YAgPd6O8 (space group Pm-3, #200), Va_O (q = 0), 32-atom cell | vdW-DF-cx | calculated energy gap between occupied and unoccupied states 0.000 eV
MgHgZn2Te4 (space group I-4, #82), Li_Zn (site 1 of 2), 1 in 8 | r²SCAN | a 6.349 Å | c-axis length 12.51 Å | mean dopant-site bond length (CN = 4) 2.704 Å | ΔV_atom/V_atom 0.139 %
K2NaCdF6 (space group I4/m), (100) surface, 9.0 Å film | r²SCAN | surface formation energy 0.43 J/m²
Ba6Pd2Zn(11-20) surface (space group P-31m, #162), 3.9 Å film | r²SCAN | average DOS within approximately ±0.2 eV of the Fermi level 1.006 states/eV per atom
La2ZnGe (space group Fm-3m, #225), Va_La (q = 0), 32-atom cell | vdW-DF2 (remark: doubtful: the average over energy may be far from the value at the Fermi level itself, and can even change the other way) | average DOS within approximately ±0.4 eV of the Fermi level 0.798 states/eV per atom
β-MoGe2, Fe_Ge, 1 in 18 | r²SCAN | a 3.310 Å | c-axis length 8.223 Å | mean dopant-site bond length (CN = 10) 2.703 Å | ΔV_atom/V_atom -0.182 %
Sc4Ag2CuAl (space group R-3m, #166) | r2SCAN-L | average DOS within approximately ±0.4 eV of the Fermi level 0.854 states/eV per atom
Sc2Pt4AlSi3 (space group P-4m2), neutral Sc interstitial, 40-atom cell, from the pure elements | optB88-vdW (remark: doubtful: it includes the strain energy of another functional's geometry) | E_form 2.26 eV
Co2AuCuSn4(10-10) surface (space group P-3m1, #164), 7.0 Å film | HISS (remark: doubtful) | workfunction 4.61 eV
NbTe4(100) surface (space group P4/mcc, #124), 13.0 Å film | HISS+SOC | calculated band gap Eg 0.00 eV [experiment: bulk NbTe4 (P4/mcc): band gap = 0 eV (metallic, no gap)]
Sc3RuRh2Ga3(10-10) surface (space group P-62m, #189), 12.6 Å film | r²SCAN | workfunction 3.90 eV
CaTi2WO8(100) surface (space group C2/m, #12), 7.0 Å film | HISS (remark: doubtful: it includes the strain energy of another functional's geometry) | surface formation energy 0.41 J/m²
Mo3GeSi5(010) surface (space group Imm2, #44), 19.3 Å film | r²SCAN | surface formation energy 2.89 J/m²
A15 V3Au, Ti_Au, 1 in 8 | r²SCAN | a 4.839 Å | mean dopant-site bond length (CN = 12) 2.664 Å | ΔV_atom/V_atom -0.050 %
Ir2PdZn4 (space group I4/mmm), Ag substituting for Pd, 1 in 4 | GGA-PBEsol | average DOS within approximately ±0.4 eV of the Fermi level 0.280 states/eV per atom
Sc5PdGa4(101) surface (space group P4/mmm, #123), 13.0 Å film | SG4 | average DOS within approximately ±0.2 eV of the Fermi level 0.670 states/eV per atom
Cs2ZnP2Se6 (space group P-1, #2) | HSE | calculated largest energy gap near the Fermi level 2.943 eV | calculated energy gap between occupied and unoccupied states 2.943 eV
Ta4Ti3C7 (space group R3m, #160) | PET-MAD-S 1.6 (machine-learned potential) | formation energy per atom -0.90 eV per atom
CuCo2As2O8(001) surface (space group P-1, #2), 6.2 Å film | HSE | net magnetization 0.54 μB per atom
VMo3(010) surface (space group Immm, #71), 10.9 Å film | LDA (remark: doubtful: it includes the strain energy of another functional's geometry) | surface formation energy 3.38 J/m²
HfVS4 (space group P-3m1, #164), Hf_V (q = 0), 36-atom cell | rVV10 | average outward breathing displacement of the defect's nearest neighbours 0.112 Å
Pb7Se4Te3 (space group Immm, #71), H_i (q = 0), 28-atom cell | mBEEF | calculated largest energy gap near the Fermi level 0.570 eV | calculated energy gap between occupied and unoccupied states 0.000 eV
Na2TlPS4 (space group I-42m, #121), Va_Na (q = 0), 32-atom cell, from the pure elements | mBEEF (remark: doubtful: it includes the strain energy of another functional's geometry) | E_form 3.35 eV
Zr2TiSn2Se10 (space group C2/m, #12) | HSE06+D3(BJ) | calculated largest energy gap near the Fermi level 0.740 eV | calculated energy gap between occupied and unoccupied states 0.740 eV
Mg2Y(001) surface (space group I4_1/amd, #141), 20.6 Å film | r2SCAN+D3(BJ)-ATM+SOC (remark: doubtful: it includes the strain energy of another functional's geometry) | surface formation energy 1.00 J/m²
ordered Hf0.8Ti0.2C(100) surface (space group I4/m, #87), 14.4 Å film | HSE | workfunction 3.86 eV
Mn2CoZn (space group P4mm, #99), Ir_Co, 1 in 8 | r²SCAN (remark: doubtful: it includes the strain energy of another functional's geometry) | energy of substitution -0.50 eV
CoCu5Al (space group R3m, #160) | MACE-MPA-0 (machine-learned potential) (remark: without LO-TO splitting) | highest phonon wavenumber at q = 0 (without LO–TO splitting) 297 1/cm
Hf2Zr2SnS10 (space group C2/m, #12) | HSE06+D3(BJ) | calculated band gap Eg 1.44 eV
Ca4SmB3O10 (space group Cm, #8), Va_B (q = 0) (site 1 of 2), 36-atom cell | GGA-PBEsol | total magnetization of the cell 9 μ_B | largest on-site spin moment 4.741 μ_B
Sc3Rh2PdGa3 (space group P-62m, #189) | PET-OMat-S (machine-learned potential) | G_Hill 39.13 GPa | Young's modulus (Voigt–Reuss–Hill average) 105.0 GPa | elastic stiffness coefficient c11 169.5 GPa | elastic stiffness coefficient c12 93.07 GPa | elastic stiffness coefficient c13 92.49 GPa | elastic stiffness coefficient c33 117.6 GPa
Sr4IrAu(101) surface (space group P4/mmm, #123), 8.5 Å film | HSE (remark: doubtful: it includes the strain energy of another functional's geometry) | surface formation energy 0.38 J/m²